Calculated properties

HSE06 + transition-state theory with r2SCAN prefactors predicts that interstitial H in amorphous InGaZnO4 of low density (5.53 g/cm³) (168-atom sample no. 8) (remark: a learned potential made the glass; the activation energy is too high, to judge by measurements) has a log10 of the defect diffusion coefficient in cm²/s at 100 °C, with the Fermi level at the CBM and trapping at charge -1 of -18.8, a log10 of the defect diffusion coefficient in cm²/s at 200 °C, with the Fermi level at the CBM and trapping at charge -1 of -15.0, a log10 of the defect diffusion coefficient in cm²/s at 300 °C, with the Fermi level at the CBM and trapping at charge -1 of -12.6 and a log10 of the defect diffusion coefficient in cm²/s at 400 °C, with the Fermi level at the CBM and trapping at charge -1 of -10.9.